Simulation summary

Al4NP2Sb (Amm2), Pm order with 62% unlike pairs by PBEsol -> calculated band gap 0.00 eV
Mg2SnSi2O8 (C2/m) by GW (G0W0 from r²SCAN) -> calculated band gap 6.44 eV
Pt7In3 (C2/m), at 2.5 GPa by PBEsol -> calculated band gap 0.00 eV
MoCo3Si4 (R3) by MS-PBEl -> calculated band gap 0.00 eV
InSe (Pm-3m), on the lattice of InTe by PBEsol -> calculated band gap 0.00 eV [observed: unstrained InSe (γ): band gap 1.25 eV (direct, bulk)]
VMoB3 (C2/m) by HSE12s -> calculated band gap 0.00 eV
Gd6TaO12 (R-3) by PBEsol+SOC -> calculated band gap 0.00 eV
CuPt-ordered GaP0.5As0.5, at 1.5 GPa by GW (G0W0 from PBE) -> calculated band gap 1.87 eV [observed: GaP0.5As0.5 (alloy, F-43m) at ambient pressure: band gap 2.05 eV]
Al3Te2 (R-3m) by PBEsol -> calculated band gap 0.00 eV
Ga4SiC4 (P63mc) by PBE0 -> calculated band gap 2.42 eV
simple cubic As by optB88-vdW -> calculated band gap 0.00 eV [observed: As (grey amorphous): band gap 1.2 eV (300 K)]
ordered Hg0.2Zn0.8S0.6Se0.4 (Imm2), -2.4% biaxial strain in the (100) plane by HSE06 -> calculated band gap 2.07 eV